Compound; Case; Method; Result
second intermediate in In–Sb bond cleavage of In(OH)2(H2O)-SbH2 (InSb cluster model) by H3PO4 in water; "3 further explicit waters, etchant at 1 mol/L, a path on which the metal first binds the new group; at this point: with the bond whole and a new group other than water on the metal"; B3LYP-D4/C-PCM; In–Sb(leaving group) distance 2.961 Å
second transition state in the aqueous oxidation of the In-Sb bond of InCl2(H2O)-SbH2 (a cluster model of InSb) by H2O2; "3 further explicit waters, etchant at 1 mol/L, multistep oxidation; at this point: 2 H transfers"; B3LYP-D4/C-PCM; "In–Sb(leaving group) distance 2.834 Å; imaginary frequency (absolute value) 926 1/cm"